DFT results

MoCl5 adsorbed on hydroxylated rutile SnO₂(110), with 4.7 terminal OH and 4.7 bridging OH per nm² (supercell area of 1.29 nm²) was studied in transition-state theory on r²SCAN+rVV10 (remark: not checked against measurements; includes a surface proton's move; sensitive to the slab's thickness), where its Arrhenius activation energy for molecular desorption (250 °C) equals 1.95 eV, its log10 of the desorption prefactor of the molecularly adsorbed species in s⁻¹ at 250 °C equals 18.0, its log10 of the first-order rate constant for molecular desorption in s⁻¹ at 150 °C equals -5.3, its log10 of the first-order rate constant for molecular desorption in s⁻¹ at 250 °C equals -0.8, its log10 of the first-order rate constant for molecular desorption in s⁻¹ at 350 °C equals 2.2 and its log10 of the first-order rate constant for molecular desorption in s⁻¹ at 450 °C equals 4.3.
Within transition-state theory on r²SCAN+rVV10, aniline adsorbed on monoclinic HfO₂(-111) chlorinated to 2.3 Cl/nm² at terminal sites and 6.9 Cl/nm² at bridging sites (supercell area of 1.31 nm²) (remark: not checked against measurements; includes the strain of a crowded layer) is found to have an Arrhenius activation energy for molecular desorption (250 °C) of 0.55 eV, a log10 of the desorption prefactor of the molecularly adsorbed species in s⁻¹ at 250 °C of 17.1, a log10 of the first-order rate constant for molecular desorption in s⁻¹ at 150 °C of 10.6, a log10 of the first-order rate constant for molecular desorption in s⁻¹ at 250 °C of 11.9 and a log10 of the first-order rate constant for molecular desorption in s⁻¹ at 350 °C of 12.7.
Within transition-state theory on r²SCAN+rVV10, MoCl5 adsorbed on a full inhibitor layer of (dimethylamino)dimethyl(octyl)silane (bound by SiMe2(nOct)(NMe2) + H* → SiC10H23* + C2H7N; 2.8 per nm²) on amorphous SiO₂ film surface with an areal OH density of 4.1/nm² (supercell area of 1.45 nm²) (remark: not checked against measurements; one patch of a glass that a learned potential made; the slab has a lower form; with estimated vibrations) is found to have an Arrhenius activation energy for molecular desorption (400 °C) of 0.69 eV, a log10 of the desorption prefactor of the molecularly adsorbed species in s⁻¹ at 400 °C of 16.5, a log10 of the first-order rate constant for molecular desorption in s⁻¹ at 250 °C of 9.9, a log10 of the first-order rate constant for molecular desorption in s⁻¹ at 400 °C of 11.4 and a log10 of the first-order rate constant for molecular desorption in s⁻¹ at 550 °C of 12.3.
Within transition-state theory on optB88-vdW//r²SCAN+rVV10, tricarbonyl(cycloheptatriene)molybdenum adsorbed on a full inhibitor layer of acetylacetone (enol) (bound by Hacac → C5H7O2* + ½ H2; 3.4 per nm²) on clean TiN (100) facet (supercell area of 1.78 nm²) (remark: not checked against measurements; its electronic state is in doubt; with estimated vibrations) is found to have an Arrhenius activation energy for molecular desorption (250 °C) of 0.64 eV, a log10 of the first-order rate constant for molecular desorption in s⁻¹ at 150 °C of 10.3, a log10 of the first-order rate constant for molecular desorption in s⁻¹ at 250 °C of 11.8 and a log10 of the first-order rate constant for molecular desorption in s⁻¹ at 350 °C of 12.8.
Within transition-state theory on ωB97M-V//r²SCAN+rVV10, MoF6 adsorbed on hydroxylated wurtzite ZnO(0001), with 5.6 bridging OH per nm² (1.08 nm² cell) (remark: not checked against measurements; includes a rearrangement of the surface; the polar slab has an unscreened field) is found to have an Arrhenius activation energy for molecular desorption (250 °C) of 3.25 eV, a log10 of the first-order rate constant for molecular desorption in s⁻¹ at 150 °C of -21.4, a log10 of the first-order rate constant for molecular desorption in s⁻¹ at 250 °C of -13.9, a log10 of the first-order rate constant for molecular desorption in s⁻¹ at 350 °C of -8.9 and a log10 of the first-order rate constant for molecular desorption in s⁻¹ at 450 °C of -5.3.
Tricarbonyl(1,3-cyclohexadiene)ruthenium adsorbed on a full inhibitor layer of acetic acid (bound by AcOH → C2H3O2* + ½ H2; 6.7 per nm²), less one molecule per cell, on bare copper(111) (supercell area of 1.48 nm²) was studied in transition-state theory on optB88-vdW//r²SCAN+rVV10 (remark: not checked against measurements; with estimated vibrations), where its Arrhenius activation energy for molecular desorption (250 °C) equals 0.68 eV, its log10 of the first-order rate constant for molecular desorption in s⁻¹ at 150 °C equals 9.9, its log10 of the first-order rate constant for molecular desorption in s⁻¹ at 250 °C equals 11.5 and its log10 of the first-order rate constant for molecular desorption in s⁻¹ at 350 °C equals 12.5.
Within transition-state theory on rev-vdW-DF2//r²SCAN+rVV10, tricarbonyl(trimethylenemethane)ruthenium adsorbed on a full inhibitor layer of acetone (bound by acetone → C3H5O* + ½ H2; 4.4 per nm²), less one molecule per cell, on bare ruthenium(0001) (supercell area of 1.57 nm²) (remark: not checked against measurements; it binds more strongly between the inhibitors; with estimated vibrations) is found to have an Arrhenius activation energy for molecular desorption (250 °C) of 0.54 eV, a log10 of the first-order rate constant for molecular desorption in s⁻¹ at 150 °C of 11.1 and a log10 of the first-order rate constant for molecular desorption in s⁻¹ at 250 °C of 12.4.
MoCl5 adsorbed on a full inhibitor layer of butanethiol (bound by BuSH → C4H9S* + ½ H2; 7.0 per nm²), less one molecule per cell, on bare rhodium(111) (supercell area of 0.99 nm²) was studied in transition-state theory on optB88-vdW//r²SCAN+rVV10 (remark: not checked against measurements; each molecule is taken to wait as the bound ion; its electronic state is in doubt; r2SCAN+rVV10's magnetism here may be an artefact; the adsorbed precursor is ionized, so this holds only at about one per cell; the reference layer relaxed to a lower form; with estimated vibrations), where its Arrhenius activation energy for molecular desorption (400 °C) equals 1.27 eV, its log10 of the first-order rate constant for molecular desorption in s⁻¹ at 250 °C equals 4.6, its log10 of the first-order rate constant for molecular desorption in s⁻¹ at 400 °C equals 7.3 and its log10 of the first-order rate constant for molecular desorption in s⁻¹ at 550 °C equals 9.0.
Within transition-state theory on rev-vdW-DF2//r²SCAN+rVV10, MoF6 adsorbed on a full inhibitor layer of butanal (bound by butanal → C4H7O* + ½ H2; 5.9 per nm²) on bare molybdenum(110) (supercell area of 1.54 nm²) (remark: not checked against measurements; each molecule is taken to wait as the bound ion; the adsorbed precursor is ionized, so this holds only at about one per cell; with estimated vibrations) is found to have an Arrhenius activation energy for molecular desorption (400 °C) of 1.19 eV, a log10 of the first-order rate constant for molecular desorption in s⁻¹ at 250 °C of 3.8, a log10 of the first-order rate constant for molecular desorption in s⁻¹ at 400 °C of 6.4 and a log10 of the first-order rate constant for molecular desorption in s⁻¹ at 550 °C of 8.0.
Within transition-state theory on ωB97M-V//r²SCAN+rVV10, H2O adsorbed on a full inhibitor layer of ethanol (bound by EtOH + OH* → C2H5O* + H2O; 4.5 per nm²) on hydroxylated monoclinic ZrO₂(-111) facet bearing 4.5 bridging OH groups per square nanometer (supercell area of 1.33 nm²) (remark: r2SCAN+rVV10 missed its lab check on layers' densities and losses) is found to have an Arrhenius activation energy for molecular desorption (250 °C) of 1.15 eV, a log10 of the first-order rate constant for molecular desorption in s⁻¹ at 150 °C of 3.2, a log10 of the first-order rate constant for molecular desorption in s⁻¹ at 250 °C of 5.8, a log10 of the first-order rate constant for molecular desorption in s⁻¹ at 350 °C of 7.6 and a log10 of the first-order rate constant for molecular desorption in s⁻¹ at 450 °C of 8.9.
Within transition-state theory on ωB97M-V//r²SCAN+rVV10, HfCl4 adsorbed on a full inhibitor layer of aniline (bound by aniline → C6H6N* + H*; 2.7 per nm²) on clean a-Al₂O₃ surface (supercell area of 1.11 nm²) (remark: not checked against measurements; one patch of a glass that a learned potential made; with estimated vibrations) is found to have an Arrhenius activation energy for molecular desorption (250 °C) of 1.44 eV, a log10 of the first-order rate constant for molecular desorption in s⁻¹ at 150 °C of 1.5, a log10 of the first-order rate constant for molecular desorption in s⁻¹ at 250 °C of 4.8 and a log10 of the first-order rate constant for molecular desorption in s⁻¹ at 350 °C of 7.0.
Within transition-state theory on r²SCAN+rVV10, HfCl4 adsorbed on a full inhibitor layer of (tert-butyl)(dimethylamino)dimethylsilane (bound by SiMe2(tBu)(NMe2) → SiC8H20N* + ½ H2; 2.0 per nm²), less one molecule per cell, on bare tungsten(110) (supercell area of 1.48 nm²) (remark: not checked against measurements; with estimated vibrations) is found to have an Arrhenius activation energy for molecular desorption (250 °C) of 3.35 eV, a log10 of the desorption prefactor of the molecularly adsorbed species in s⁻¹ at 250 °C of 18.3, a log10 of the first-order rate constant for molecular desorption in s⁻¹ at 150 °C of -21.6, a log10 of the first-order rate constant for molecular desorption in s⁻¹ at 250 °C of -14.0 and a log10 of the first-order rate constant for molecular desorption in s⁻¹ at 350 °C of -8.8.
Tricarbonyl(trimethylenemethane)ruthenium adsorbed on a full inhibitor layer of phenol (bound by phenol → C6H5O* + H*; 1.7 per nm²), less one molecule per cell, on amorphous Si3N4 with 4.3 NH2 and 4.3 NH per nm² (1.16 nm² cell) was studied in transition-state theory on HSE06-D3(BJ)//r²SCAN+rVV10 (remark: not checked against measurements; one patch of a glass that a learned potential made; the slab has a lower form; with estimated vibrations), where its Arrhenius activation energy for molecular desorption (250 °C) equals 0.72 eV, its log10 of the first-order rate constant for molecular desorption in s⁻¹ at 150 °C equals 8.9, its log10 of the first-order rate constant for molecular desorption in s⁻¹ at 250 °C equals 10.6 and its log10 of the first-order rate constant for molecular desorption in s⁻¹ at 350 °C equals 11.7.
Tricarbonyl(trimethylenemethane)ruthenium adsorbed on a full inhibitor layer of butylphosphonic acid (bound by BuPO3H2 → PC4H10O3* + ½ H2; 4.8 per nm²), less one molecule per cell, on bare platinum(111) (supercell area of 1.67 nm²) was studied in transition-state theory on rev-vdW-DF2//r²SCAN+rVV10 (remark: not checked against measurements; the reference layer relaxed to a lower form; with estimated vibrations), where its Arrhenius activation energy for molecular desorption (250 °C) equals 0.52 eV, its log10 of the first-order rate constant for molecular desorption in s⁻¹ at 150 °C equals 11.4 and its log10 of the first-order rate constant for molecular desorption in s⁻¹ at 250 °C equals 12.6.
Within transition-state theory on optB88-vdW//r²SCAN+rVV10, MoO2Cl2 adsorbed on a full inhibitor layer of aniline (bound by aniline + OH* → C6H6N* + H2O; 3.3 per nm²), less one molecule per cell, on hydroxylated hexagonal La2O3(0001), with 10.0 OH per nm² (1.20 nm² cell) (remark: not checked against measurements; the slab has a lower form; the surface has many forms, and lower ones may exist; with estimated vibrations) is found to have an Arrhenius activation energy for molecular desorption (400 °C) of 1.51 eV, a log10 of the first-order rate constant for molecular desorption in s⁻¹ at 250 °C of 3.8, a log10 of the first-order rate constant for molecular desorption in s⁻¹ at 400 °C of 7.1 and a log10 of the first-order rate constant for molecular desorption in s⁻¹ at 550 °C of 9.1.
Within transition-state theory on r²SCAN+rVV10, H2O adsorbed on a full inhibitor layer of (dimethylamino)trimethylsilane (bound by SiMe3(NMe2) + H* → SiC3H9* + C2H7N; 2.5 per nm²) on amorphous RuO₂ film on Ru(0001) bearing 3.8 OH/nm² (model of the native oxide on Ru) (supercell area of 1.57 nm²) (remark: this method missed its lab check on layers' densities and losses; one patch of a glass that a learned potential made) is found to have an Arrhenius activation energy for molecular desorption (250 °C) of 0.87 eV, a log10 of the desorption prefactor of the molecularly adsorbed species in s⁻¹ at 250 °C of 17.2, a log10 of the first-order rate constant for molecular desorption in s⁻¹ at 150 °C of 6.8, a log10 of the first-order rate constant for molecular desorption in s⁻¹ at 250 °C of 8.8, a log10 of the first-order rate constant for molecular desorption in s⁻¹ at 350 °C of 10.1 and a log10 of the first-order rate constant for molecular desorption in s⁻¹ at 450 °C of 11.1.